| Formula | Space group | Case | Theory | Bader partial charge q on one oxygen atom lying 2.3 Å from the defect center [e] | Bader partial charge q on one oxygen atom lying 2.5 Å from the defect center [e] | Bader partial charge q on one oxygen atom lying 2.6 Å from the defect center [e] | Bader partial charge q on one hafnium atom lying 2.7 Å from the defect center [e] | Bader partial charge q on one oxygen atom lying 2.8 Å from the defect center [e] | Bader partial charge q on one oxygen atom lying 3.0 Å from the defect center [e] |
|---|---|---|---|---|---|---|---|---|---|
| monoclinic HfO2 | #14 | complex of Ba on the Hf site and F on the O site, net charge -1, at the O lattice position having 3 Hf atoms 2.04 to 2.14 Å away | r²SCAN | -1.35 | -1.29 | -1.28 | 2.65 | -1.35 | -1.31 |